Calculated properties

Task: estimate the r2SCAN result for the (001) surface of monoclinic VHfO₄ in P2₁ (9.9 Å film).
Answer: largest on-site spin moment 0.903 μB

Q: What does optB88-vdW give for the (11-20) surface of rhombohedral InSc₃N₄ in R-3m (6.5 Å film)?
A: The ionization energy is 4.36 eV.

Task: estimate the SevenNet-l3i5+D3(BJ) (machine-learned potential) result for Sn3S5Se in P3m1.
Answer: elastic stiffness c44 9.77 GPa

Task: estimate the PBEsol result for the (001) surface of rutile molybdenum(IV) oxide in P4₂/mnm (4.8 Å film).
Answer: work function φ 2.97 eV
In experiments on MoO2 (P21/c), the work function is 5.9 eV (photoemission spectroscopy).

Q: What does PBE give for the (010) surface of HfZrNbN3 in Imm2 (9.0 Å film)?
A: The work function φ is 2.46 eV.

Q: What does SCAN give for the (001) surface of cubic elemental lithium in Fm-3m (19.4 Å film)?
A: The work function φ is 3.10 eV.
Measurements on Li (Im-3m) find a work function of 2.93 eV (polycrystal, field emission).

Task: estimate the PBEsol result for a Sc atom occupying a Hf lattice site (Sc_Hf) in AlB2-type hafnium diboride in P6/mmm (1 in 8).
Answer: average DOS within approximately ±0.4 eV of the Fermi level 0.097 states/eV per atom

Task: estimate the r2SCAN result for a Hg atom occupying an Ag lattice site (Hg_Ag) in orthorhombic silver(I) nitrite in Imm2 (1 in 8).
Answer: calculated largest energy gap near the Fermi level 0.948 eV and calculated energy gap between occupied and unoccupied states 0.000 eV

Task: estimate the MACE-MPA-0+D3(BJ) (machine-learned potential) result for monoclinic NaKRb₂S₆ in Cm.
Answer: θ_D from the mean sound velocity 200.6 K

Q: What does revPBE give for the (100) surface of β-Ga2O3 in C2/m (17.9 Å film) (remark: doubtful: it includes the strain energy of another functional's geometry)?
A: The E_surf is 0.25 J/m2.

Task: estimate the r2SCAN result for tetragonal In₂SbP in P-4m2 (remark: doubtful: so small a gap may close between the k-points).
Answer: calculated bandgap 0.06 eV

Task: estimate the r2SCAN result for triclinic GaAlSc₄Y₂N₈ in P1.
Answer: theoretical density 4.988 g cm⁻³, mean nearest-neighbour distance 2.145 Å, a-axis length 5.502 Å, cell length b 6.359 Å, c-axis length 6.515 Å and average distance between Al and its 5 nearest neighbours 2.107 Å

Q: What does r2SCAN give for the (11-20) surface of wurtzite MgSe in P63mc (10.6 Å film)?
A: The calculated lowest direct bandgap is 3.497 eV.
In the lab, bulk MgSe (zincblende, F-43m) shows a band gap of 4.0 eV.

Task: estimate the PBE result for monoclinic Al₄As₃P in Pm.
Answer: formation energy from the elements -0.25 eV/atom

Q: What does PBE give for a two-dimensional (2D) nanosheet of monoclinic MoSnS₂Se₂ in Pm (2 layers)?
A: The work function φ is 5.70 eV.

Q: What does r2SCAN give for a (110) thin film of cadmium monoxide (about 9 Å thick, with Ni for the outermost Cd) (remark: doubtful)?
A: The ionization energy is 5.41 eV.